Calculated properties

Calculations on Au replacing Pt in triclinic Ir7 Pt1 (P$\bar{1}$) (1 out of 4) with PBE yield an a of 2.753 angstrom, a lattice parameter b of 4.757 angstrom, a c-axis lattice parameter of 9.116 angstrom, an average distance from the dopant site to its 12 nearest neighbors of 2.785 angstrom and a per-atom volume change ΔV/V$_{0}$ of 0.427 %.
Calculations on the (100) surface of monoclinic Hf2 N2 O1 (C2/m) (11.1 Å thick layer) with PBE0+D3(BJ) yield an electron affinity of 2.01 eV.
With PBE, we obtain for Ga substituting for Sn in MgSnBi2 (R3m) (1 in 7) (remark: doubtful) a density of states N(E) averaged over approximately E$_{F}$ ± 0.4 eV of 0.307 states/eV per atom.
Calculations on orthorhombic Ir2 Si2 Ta1 Zr1 (Pmn2$_{1}$) with r2SCAN yield a density of states N(E) averaged over approximately E$_{F}$ ± 0.4 eV of 0.442 states/eV per atom.
With PBE, we obtain for a 2D slab of trigonal Hf1 S1 Se1 (P3m1) (1L) a m$_{h}$* (harmonic average over directions) of 0.204 m_0.
Calculations on the (11$\bar{2}$0) surface of trigonal ordered Mg$_{0.5}$Cd$_{0.5}$S (P3m1) (10.2 Å thick layer) with PBE+D3 yield a calculated minimum direct band gap of 2.394 eV.
Calculations on InSb-I with PBE yield an a of 6.640 angstrom. When it is measured, a = 6.479 Å (298 K).
Calculations on the neutral Zn vacancy (4-fold site) in trigonal As1 Bi1 Ca1 Zn2 (P3m1) (30 atoms per supercell) with PBEsol yield a density of states N(E) averaged over approximately E$_{F}$ ± 0.4 eV of 0.171 states/eV per atom.
Calculations on a 2D slab of molysite (FeCl$_{3}$) (1L) with LDA (remark: not the ground state) yield a net spin moment of 1.21 μ_B/atom.
Calculations on a sheet of WTe2 with PBE yield a mean 2D Young's modulus of 87.18 N/m.
With EAM (force field), we obtain for monoclinic Mo3 Ta1 W1 (Cm) a lowest zone-centre optic mode frequency (negative when imaginary) of 105.7 cm^-1.
With PBEsol, we obtain for the (11$\bar{2}$0) surface of rhombohedral ordered In$_{0.2}$Ga$_{0.4}$Al$_{0.4}$Sb (R3m) (8.8 Å thick layer) an electron affinity of 4.06 eV.